Calculations on La$_2$Ag$_3$NiAl$_2$ [P3m1] with PET-OMat-S (machine-learned potential) yield a formation enthalpy of -0.34 eV per atom.
Calculations on InSnSb$_2$ [Cmmm] with DFT (LDA) yield a formation enthalpy of 0.00 eV per atom.
Calculations on Mg$_2$PbSiAs$_4$ [I-4] with DFT-r2SCAN yield a formation enthalpy of -0.35 eV per atom.
With RPA@r²SCAN, we obtain for SrHg2Al2 [I4/mmm] a formation enthalpy of -0.32 eV per atom.
Calculations on Ba$_2$Al$_3$Sn [Pmm2] with vdW-DF-C09 (remark: doubtful: it includes the strain energy of another functional's geometry) yield a formation enthalpy of -0.45 eV per atom.
Calculations on CuAu-type copper gallium disulfide with DFT-r2SCAN yield a formation enthalpy of -0.71 eV per atom.
Calculations on ordered K$_{0.5}$Rb$_{0.5}$AlSe$_2$ [Pm] with DFT-r2SCAN yield a formation enthalpy of -1.31 eV per atom.
Calculations on 3R delafossite YCuO$_2$ with DFT-HSE06 yield a formation enthalpy of -2.59 eV per atom.
Calculations on Hg2Al3GaSe4 [Cm] with DFT-r2SCAN yield a formation enthalpy of -0.61 eV per atom.
With SOGGA, we obtain for CaLaAuCu [F-43m] a formation enthalpy of -0.38 eV per atom.
Calculations on ScIr$_2$RhB$_2$ [Cmmm] with DFT-HSE06 yield a formation enthalpy of -0.82 eV per atom.
With DFT-HSE06, we obtain for ordered Mg$_{0.25}$Cd$_{0.75}$S$_{0.25}$Te$_{0.75}$ [Pm] a formation enthalpy of -0.74 eV per atom.
Calculations on MoPd$_6$Al [P4/mmm] with DFT-r2SCAN yield a formation enthalpy of -0.33 eV per atom.
With r²SCAN+D4, we obtain for Rb2SCl4I2 [I4/mmm] a formation enthalpy of -1.15 eV per atom.
Calculations on NbW$_4$TiC$_6$ [P-6m2] with DFT-r2SCAN yield a formation enthalpy of -0.25 eV per atom.
With PET-OMat-S (machine-learned potential), we obtain for IrNi$_3$ [Pm-3m] a formation enthalpy of 0.05 eV per atom.